Calculated properties

zinc-blende BN, Va_B-H_i complex, charge 0, spin 1, about C3v symmetry, nucleus: N with 3 B at 1.51 to 1.53 Å, with the most spin, mean of 3 alike by HSE → a_iso(¹⁴N) 21.8 MHz, ¹⁴N anisotropic hyperfine constant b (A∥ = a + 2b) 14.1 MHz, ¹⁴N quadrupole coupling constant e²qQ/h 1.77 MHz, electric field gradient asymmetry parameter 0.11, net unpaired spin inside the atomic Voronoi polyhedron 0.517 electrons, Ns↑ − Ns↓ in the atom's PAW sphere 0.022 electrons
Al1 N1, Zr_Al-N_i complex, charge -1, spin 1/2, about C1 symmetry, nucleus: N with 2 Al at 1.78 to 1.89 Å and 1 Zr at 2.04 Å, part of the defect and with the most spin by HSE (remark: this charge is never the stable one) → a_iso(¹⁴N) 26.7 MHz, ¹⁴N anisotropic hyperfine constant b (A∥ = a + 2b) 21.1 MHz, ¹⁴N quadrupole coupling constant e²qQ/h 3.34 MHz, electric field gradient asymmetry parameter 0.05, net unpaired spin inside the atomic Voronoi polyhedron 0.420 electrons, Ns↑ − Ns↓ in the atom's PAW sphere 0.014 electrons